Q: What does r2SCAN give for ordered Ta1.5Nb1.5VIr4Ge4 (Pmm2, orthorhombic)?
A: The shear modulus G is 82 GPa and the Young's modulus is 217 GPa.

Q: What does PBEsol give for ScCo2Si2 (I4/mmm)?
A: The shear modulus G is 98 GPa and the Young's modulus is 247 GPa.

Task: estimate the r2SCAN+U result for NiMg2O3 (P-3m1, trigonal).
Answer: shear modulus G 126 GPa and Young's modulus 306 GPa

Q: What does r2SCAN give for LaPr6Pd (P-6m2)?
A: The shear modulus G is 14 GPa and the Young's modulus is 37 GPa.